gaseous SiMe2(SiMe3) (name: dimethyl(trimethylsilyl)silicon) was studied in G0W0@ωB97X-D3(BJ)//ωB97X-D3(BJ) (remark: not checked against measurements), where its binding energy of occupied level 1 (counted from the highest, with levels of like energy grouped) equals 7.2 eV, its binding energy of occupied level 2 (counted from the highest, with levels of like energy grouped) equals 9.3 eV, its binding energy of occupied level 3 (counted from the highest, with levels of like energy grouped) equals 9.6 eV, its binding energy of occupied level 4 (counted from the highest, with levels of like energy grouped) equals 10.8 eV, its binding energy of occupied level 5 (counted from the highest, with levels of like energy grouped) equals 11.2 eV and its binding energy of occupied level 6 (counted from the highest, with levels of like energy grouped) equals 13.6 eV.
gaseous GaHI (name: hydridoiodogallium) was studied in G0W0@ωB97X-D3(BJ)//ωB97X-D3(BJ) (remark: not checked against measurements), where its binding energy of occupied level 1 (counted from the highest, with levels of like energy grouped) equals 8.2 eV, its binding energy of occupied level 2 (counted from the highest, with levels of like energy grouped) equals 9.9 eV, its binding energy of occupied level 3 (counted from the highest, with levels of like energy grouped) equals 10.1 eV, its binding energy of occupied level 4 (counted from the highest, with levels of like energy grouped) equals 10.9 eV, its binding energy of occupied level 5 (counted from the highest, with levels of like energy grouped) equals 11.6 eV and its binding energy of occupied level 6 (counted from the highest, with levels of like energy grouped) equals 14.2 eV.
gaseous InMe2(NEt2) (name: (diethylamido)dimethylindium) was studied in G0W0@ωB97X-D3(BJ)//ωB97X-D3(BJ), where its binding energy of occupied level 1 (counted from the highest, with levels of like energy grouped) equals 7.6 eV.
gaseous n-C6H14 (name: hexane) was studied in G0W0@ωB97X-D3(BJ)//ωB97X-D3(BJ), where its binding energy of occupied level 1 (counted from the highest, with levels of like energy grouped) equals 11.2 eV, its binding energy of occupied level 2 (counted from the highest, with levels of like energy grouped) equals 11.8 eV, its binding energy of occupied level 3 (counted from the highest, with levels of like energy grouped) equals 11.8 eV, its binding energy of occupied level 4 (counted from the highest, with levels of like energy grouped) equals 12.0 eV, its binding energy of occupied level 5 (counted from the highest, with levels of like energy grouped) equals 12.4 eV and its binding energy of occupied level 6 (counted from the highest, with levels of like energy grouped) equals 12.9 eV.
gaseous PMe2(SiMe3) (name: dimethyl(trimethylsilyl)phosphine) was studied in G0W0@ωB97X-D3(BJ)//ωB97X-D3(BJ), where its binding energy of occupied level 1 (counted from the highest, with levels of like energy grouped) equals 8.3 eV, its binding energy of occupied level 2 (counted from the highest, with levels of like energy grouped) equals 10.1 eV, its binding energy of occupied level 3 (counted from the highest, with levels of like energy grouped) equals 11.0 eV, its binding energy of occupied level 4 (counted from the highest, with levels of like energy grouped) equals 11.8 eV, its binding energy of occupied level 5 (counted from the highest, with levels of like energy grouped) equals 13.6 eV and its binding energy of occupied level 6 (counted from the highest, with levels of like energy grouped) equals 14.0 eV.
gaseous RuO(OH) (name: hydroxooxoruthenium) was studied in G0W0@ωB97X-D3(BJ)//ωB97X-D3(BJ) (remark: not checked against measurements; a ground state's spin is unsure), where its binding energy of occupied level 1 (counted from the highest, with levels of like energy grouped) equals 8.0 eV, its binding energy of occupied level 2 (counted from the highest, with levels of like energy grouped) equals 9.2 eV, its binding energy of occupied level 3 (counted from the highest, with levels of like energy grouped) equals 9.7 eV, its binding energy of occupied level 4 (counted from the highest, with levels of like energy grouped) equals 12.4 eV, its binding energy of occupied level 5 (counted from the highest, with levels of like energy grouped) equals 13.5 eV and its binding energy of occupied level 6 (counted from the highest, with levels of like energy grouped) equals 14.1 eV.
gaseous SnCl(NH2) (name: amidochlorotin) was studied in G0W0@ωB97X-D3(BJ)//ωB97X-D3(BJ), where its binding energy of occupied level 1 (counted from the highest, with levels of like energy grouped) equals 9.8 eV.
gaseous BMe(OH2) (name: aqua(methyl)boron) was studied in G0W0@ωB97X-D3(BJ)//ωB97X-D3(BJ), where its binding energy of occupied level 1 (counted from the highest, with levels of like energy grouped) equals 9.4 eV, its binding energy of occupied level 2 (counted from the highest, with levels of like energy grouped) equals 11.3 eV, its binding energy of occupied level 3 (counted from the highest, with levels of like energy grouped) equals 13.5 eV, its binding energy of occupied level 4 (counted from the highest, with levels of like energy grouped) equals 15.7 eV, its binding energy of occupied level 5 (counted from the highest, with levels of like energy grouped) equals 15.9 eV and its binding energy of occupied level 6 (counted from the highest, with levels of like energy grouped) equals 17.4 eV.
Within G0W0@ωB97X-D3(BJ)//ωB97X-D3(BJ), gaseous Y(iPr)Cl2 (name: dichloro(isopropyl)yttrium) (remark: not checked against measurements) is found to have a binding energy of occupied level 1 (counted from the highest, with levels of like energy grouped) of 8.6 eV, a binding energy of occupied level 2 (counted from the highest, with levels of like energy grouped) of 11.2 eV, a binding energy of occupied level 3 (counted from the highest, with levels of like energy grouped) of 11.4 eV, a binding energy of occupied level 4 (counted from the highest, with levels of like energy grouped) of 11.7 eV, a binding energy of occupied level 5 (counted from the highest, with levels of like energy grouped) of 12.1 eV and a binding energy of occupied level 6 (counted from the highest, with levels of like energy grouped) of 12.8 eV.
Within G0W0@ωB97X-D3(BJ)//ωB97X-D3(BJ), gaseous Ru(C6H6) (name: (benzene)ruthenium) (remark: not checked against measurements) is found to have a binding energy of occupied level 1 (counted from the highest, with levels of like energy grouped) of 6.3 eV, a binding energy of occupied level 2 (counted from the highest, with levels of like energy grouped) of 6.7 eV, a binding energy of occupied level 3 (counted from the highest, with levels of like energy grouped) of 6.7 eV, a binding energy of occupied level 4 (counted from the highest, with levels of like energy grouped) of 7.5 eV, a binding energy of occupied level 5 (counted from the highest, with levels of like energy grouped) of 7.6 eV and a binding energy of occupied level 6 (counted from the highest, with levels of like energy grouped) of 10.2 eV.
Within G0W0@ωB97X-D3(BJ)//ωB97X-D3(BJ), gaseous BF (name: boron monofluoride) is found to have a binding energy of occupied level 1 (counted from the highest, with levels of like energy grouped) of 11.1 eV and a binding energy of occupied level 2 (counted from the highest, with levels of like energy grouped) of 18.6 eV.
gaseous Ni(MeCp)F (name: fluoro(methylcyclopentadienyl)nickel) was studied in G0W0@ωB97X-D3(BJ)//ωB97X-D3(BJ) (remark: not checked against measurements), where its binding energy of occupied level 1 (counted from the highest, with levels of like energy grouped) equals 8.6 eV, its binding energy of occupied level 2 (counted from the highest, with levels of like energy grouped) equals 8.8 eV, its binding energy of occupied level 3 (counted from the highest, with levels of like energy grouped) equals 9.6 eV, its binding energy of occupied level 4 (counted from the highest, with levels of like energy grouped) equals 9.8 eV, its binding energy of occupied level 5 (counted from the highest, with levels of like energy grouped) equals 10.2 eV and its binding energy of occupied level 6 (counted from the highest, with levels of like energy grouped) equals 10.3 eV.
gaseous ZnHMe (name: hydrido(methyl)zinc) was studied in G0W0@ωB97X-D3(BJ)//ωB97X-D3(BJ), where its binding energy of occupied level 1 (counted from the highest, with levels of like energy grouped) equals 10.1 eV.
Within G0W0@ωB97X-D3(BJ)//ωB97X-D3(BJ), gaseous WOCl (name: chlorooxotungsten) (remark: not checked against measurements) is found to have a binding energy of occupied level 1 (counted from the highest, with levels of like energy grouped) of 9.1 eV, a binding energy of occupied level 2 (counted from the highest, with levels of like energy grouped) of 9.5 eV, a binding energy of occupied level 3 (counted from the highest, with levels of like energy grouped) of 9.8 eV, a binding energy of occupied level 4 (counted from the highest, with levels of like energy grouped) of 12.2 eV, a binding energy of occupied level 5 (counted from the highest, with levels of like energy grouped) of 12.3 eV and a binding energy of occupied level 6 (counted from the highest, with levels of like energy grouped) of 12.4 eV.
gaseous In(CF3) (name: (trifluoromethyl)indium) was studied in G0W0@ωB97X-D3(BJ)//ωB97X-D3(BJ), where its binding energy of occupied level 1 (counted from the highest, with levels of like energy grouped) equals 8.8 eV.
Within G0W0@ωB97X-D3(BJ)//ωB97X-D3(BJ), gaseous W(vinyl)F5 (name: pentafluoro(vinyl)tungsten) (remark: not checked against measurements) is found to have a binding energy of occupied level 1 (counted from the highest, with levels of like energy grouped) of 11.2 eV, a binding energy of occupied level 2 (counted from the highest, with levels of like energy grouped) of 11.9 eV, a binding energy of occupied level 3 (counted from the highest, with levels of like energy grouped) of 14.6 eV, a binding energy of occupied level 4 (counted from the highest, with levels of like energy grouped) of 14.8 eV, a binding energy of occupied level 5 (counted from the highest, with levels of like energy grouped) of 15.0 eV and a binding energy of occupied level 6 (counted from the highest, with levels of like energy grouped) of 15.6 eV.
gaseous SiF3(OEt) (name: ethoxytrifluorosilane) was studied in G0W0@ωB97X-D3(BJ)//ωB97X-D3(BJ), where its binding energy of occupied level 1 (counted from the highest, with levels of like energy grouped) equals 12.1 eV, its binding energy of occupied level 2 (counted from the highest, with levels of like energy grouped) equals 12.7 eV, its binding energy of occupied level 3 (counted from the highest, with levels of like energy grouped) equals 14.1 eV, its binding energy of occupied level 4 (counted from the highest, with levels of like energy grouped) equals 14.4 eV, its binding energy of occupied level 5 (counted from the highest, with levels of like energy grouped) equals 15.2 eV and its binding energy of occupied level 6 (counted from the highest, with levels of like energy grouped) equals 15.7 eV.
gaseous Cu(NMe2)2 (name: bis(dimethylamido)copper) was studied in G0W0@ωB97X-D3(BJ)//ωB97X-D3(BJ) (remark: not checked against measurements), where its binding energy of occupied level 1 (counted from the highest, with levels of like energy grouped) equals 7.0 eV, its binding energy of occupied level 2 (counted from the highest, with levels of like energy grouped) equals 7.5 eV, its binding energy of occupied level 3 (counted from the highest, with levels of like energy grouped) equals 8.5 eV, its binding energy of occupied level 4 (counted from the highest, with levels of like energy grouped) equals 8.8 eV, its binding energy of occupied level 5 (counted from the highest, with levels of like energy grouped) equals 9.0 eV and its binding energy of occupied level 6 (counted from the highest, with levels of like energy grouped) equals 9.2 eV.
Within G0W0@ωB97X-D3(BJ)//ωB97X-D3(BJ), gaseous Mo(NCMe) (name: (acetonitrile)molybdenum) (remark: not checked against measurements) is found to have a binding energy of occupied level 1 (counted from the highest, with levels of like energy grouped) of 7.2 eV, a binding energy of occupied level 2 (counted from the highest, with levels of like energy grouped) of 7.2 eV, a binding energy of occupied level 3 (counted from the highest, with levels of like energy grouped) of 7.4 eV, a binding energy of occupied level 4 (counted from the highest, with levels of like energy grouped) of 8.0 eV, a binding energy of occupied level 5 (counted from the highest, with levels of like energy grouped) of 8.3 eV and a binding energy of occupied level 6 (counted from the highest, with levels of like energy grouped) of 11.2 eV.
gaseous Nb(OH)2 (name: dihydroxoniobium) was studied in G0W0@ωB97X-D3(BJ)//ωB97X-D3(BJ) (remark: not checked against measurements), where its binding energy of occupied level 1 (counted from the highest, with levels of like energy grouped) equals 7.2 eV, its binding energy of occupied level 2 (counted from the highest, with levels of like energy grouped) equals 7.5 eV, its binding energy of occupied level 3 (counted from the highest, with levels of like energy grouped) equals 11.7 eV, its binding energy of occupied level 4 (counted from the highest, with levels of like energy grouped) equals 12.4 eV, its binding energy of occupied level 5 (counted from the highest, with levels of like energy grouped) equals 15.7 eV and its binding energy of occupied level 6 (counted from the highest, with levels of like energy grouped) equals 17.9 eV.
gaseous PH2(vinyl) (name: vinylphosphine) was studied in G0W0@ωB97X-D3(BJ)//ωB97X-D3(BJ), where its binding energy of occupied level 1 (counted from the highest, with levels of like energy grouped) equals 9.9 eV, its binding energy of occupied level 2 (counted from the highest, with levels of like energy grouped) equals 10.5 eV, its binding energy of occupied level 3 (counted from the highest, with levels of like energy grouped) equals 12.5 eV, its binding energy of occupied level 4 (counted from the highest, with levels of like energy grouped) equals 13.7 eV, its binding energy of occupied level 5 (counted from the highest, with levels of like energy grouped) equals 14.5 eV and its binding energy of occupied level 6 (counted from the highest, with levels of like energy grouped) equals 16.3 eV.
Within G0W0@ωB97X-D3(BJ)//ωB97X-D3(BJ), gaseous AgCl(NH3) (name: amminechlorosilver) (remark: not checked against measurements) is found to have a binding energy of occupied level 1 (counted from the highest, with levels of like energy grouped) of 9.2 eV, a binding energy of occupied level 2 (counted from the highest, with levels of like energy grouped) of 9.5 eV, a binding energy of occupied level 3 (counted from the highest, with levels of like energy grouped) of 11.6 eV, a binding energy of occupied level 4 (counted from the highest, with levels of like energy grouped) of 12.1 eV, a binding energy of occupied level 5 (counted from the highest, with levels of like energy grouped) of 15.0 eV and a binding energy of occupied level 6 (counted from the highest, with levels of like energy grouped) of 19.0 eV.
Within G0W0@ωB97X-D3(BJ)//ωB97X-D3(BJ), gaseous SnCl3(NEt2) (name: trichloro(diethylamido)tin) is found to have a binding energy of occupied level 1 (counted from the highest, with levels of like energy grouped) of 9.2 eV.
Within G0W0@ωB97X-D3(BJ)//ωB97X-D3(BJ), gaseous H2NO (name: aminoxyl radical) (remark: not checked against measurements) is found to have a binding energy of occupied level 1 (counted from the highest, with levels of like energy grouped) of 9.6 eV, a binding energy of occupied level 2 (counted from the highest, with levels of like energy grouped) of 10.9 eV, a binding energy of occupied level 3 (counted from the highest, with levels of like energy grouped) of 11.4 eV, a binding energy of occupied level 4 (counted from the highest, with levels of like energy grouped) of 13.5 eV, a binding energy of occupied level 5 (counted from the highest, with levels of like energy grouped) of 15.8 eV and a binding energy of occupied level 6 (counted from the highest, with levels of like energy grouped) of 16.5 eV.
Within G0W0@ωB97X-D3(BJ)//ωB97X-D3(BJ), gaseous HfCl2 (name: hafnium dichloride) (remark: not checked against measurements) is found to have a binding energy of occupied level 1 (counted from the highest, with levels of like energy grouped) of 7.9 eV, a binding energy of occupied level 2 (counted from the highest, with levels of like energy grouped) of 12.2 eV, a binding energy of occupied level 3 (counted from the highest, with levels of like energy grouped) of 12.3 eV, a binding energy of occupied level 4 (counted from the highest, with levels of like energy grouped) of 12.6 eV, a binding energy of occupied level 5 (counted from the highest, with levels of like energy grouped) of 14.1 eV and a binding energy of occupied level 6 (counted from the highest, with levels of like energy grouped) of 24.4 eV.
gaseous CH3CCl3 (name: 1,1,1-trichloroethane) was studied in G0W0@ωB97X-D3(BJ)//ωB97X-D3(BJ), where its binding energy of occupied level 1 (counted from the highest, with levels of like energy grouped) equals 11.3 eV, its binding energy of occupied level 2 (counted from the highest, with levels of like energy grouped) equals 11.8 eV, its binding energy of occupied level 3 (counted from the highest, with levels of like energy grouped) equals 12.7 eV, its binding energy of occupied level 4 (counted from the highest, with levels of like energy grouped) equals 14.5 eV, its binding energy of occupied level 5 (counted from the highest, with levels of like energy grouped) equals 15.9 eV and its binding energy of occupied level 6 (counted from the highest, with levels of like energy grouped) equals 16.7 eV.
Within G0W0@ωB97X-D3(BJ)//ωB97X-D3(BJ), gaseous BF(OH)2 (name: fluorodihydroxyborane) is found to have a binding energy of occupied level 1 (counted from the highest, with levels of like energy grouped) of 12.9 eV, a binding energy of occupied level 2 (counted from the highest, with levels of like energy grouped) of 14.2 eV, a binding energy of occupied level 3 (counted from the highest, with levels of like energy grouped) of 14.3 eV, a binding energy of occupied level 4 (counted from the highest, with levels of like energy grouped) of 14.5 eV, a binding energy of occupied level 5 (counted from the highest, with levels of like energy grouped) of 16.1 eV and a binding energy of occupied level 6 (counted from the highest, with levels of like energy grouped) of 16.8 eV.
Within G0W0@ωB97X-D3(BJ)//ωB97X-D3(BJ), gaseous MoCl3(OEt) (name: trichloro(ethoxo)molybdenum) (remark: not checked against measurements) is found to have a binding energy of occupied level 1 (counted from the highest, with levels of like energy grouped) of 8.6 eV, a binding energy of occupied level 2 (counted from the highest, with levels of like energy grouped) of 11.2 eV, a binding energy of occupied level 3 (counted from the highest, with levels of like energy grouped) of 11.4 eV, a binding energy of occupied level 4 (counted from the highest, with levels of like energy grouped) of 11.6 eV, a binding energy of occupied level 5 (counted from the highest, with levels of like energy grouped) of 11.7 eV and a binding energy of occupied level 6 (counted from the highest, with levels of like energy grouped) of 12.1 eV.
Within G0W0@ωB97X-D3(BJ)//ωB97X-D3(BJ), gaseous GaCpMe2 (name: (cyclopentadienyl)dimethylgallium) is found to have a binding energy of occupied level 1 (counted from the highest, with levels of like energy grouped) of 8.4 eV.
gaseous InMe2(OMe) (name: methoxodimethylindium) was studied in G0W0@ωB97X-D3(BJ)//ωB97X-D3(BJ), where its binding energy of occupied level 1 (counted from the highest, with levels of like energy grouped) equals 9.4 eV.
gaseous HfCl3(NEt2) (name: trichloro(diethylamido)hafnium) was studied in G0W0@ωB97X-D3(BJ)//ωB97X-D3(BJ) (remark: not checked against measurements), where its binding energy of occupied level 1 (counted from the highest, with levels of like energy grouped) equals 9.3 eV, its binding energy of occupied level 2 (counted from the highest, with levels of like energy grouped) equals 11.5 eV, its binding energy of occupied level 3 (counted from the highest, with levels of like energy grouped) equals 11.5 eV, its binding energy of occupied level 4 (counted from the highest, with levels of like energy grouped) equals 11.9 eV, its binding energy of occupied level 5 (counted from the highest, with levels of like energy grouped) equals 11.9 eV and its binding energy of occupied level 6 (counted from the highest, with levels of like energy grouped) equals 12.3 eV.
Within G0W0@ωB97X-D3(BJ)//ωB97X-D3(BJ), gaseous MoO2Cl2(thf) (name: dichlorodioxo(tetrahydrofuran)molybdenum) (remark: not checked against measurements) is found to have a binding energy of occupied level 1 (counted from the highest, with levels of like energy grouped) of 11.1 eV, a binding energy of occupied level 2 (counted from the highest, with levels of like energy grouped) of 11.4 eV, a binding energy of occupied level 3 (counted from the highest, with levels of like energy grouped) of 11.4 eV, a binding energy of occupied level 4 (counted from the highest, with levels of like energy grouped) of 11.6 eV, a binding energy of occupied level 5 (counted from the highest, with levels of like energy grouped) of 11.8 eV and a binding energy of occupied level 6 (counted from the highest, with levels of like energy grouped) of 12.4 eV.